When tetragonal NaYBi in I4/mmm, No. 139 (biaxially strained by -4.5% in the (001) plane) is calculated with MACE-MPA-0 (machine-learned potential), the average volume per atom is 26.8 Å3/atom.

We ran PET-OMat-S (machine-learned potential) on rhombohedral Ge<sub>5</sub>SiN<sub>8</sub> in R-3m, No. 166 and found that its average volume per atom is 9.9 Å3/atom.

We ran LDA on half-Heusler LuPtBi and found that its average volume per atom is 23.0 Å3/atom.

When rhombohedral BePdF<sub>6</sub> in R-3, No. 148 (biaxially strained by -3.6% in the (0001) plane) is calculated with GGA-PBE, the average volume per atom is 10.1 Å3/atom.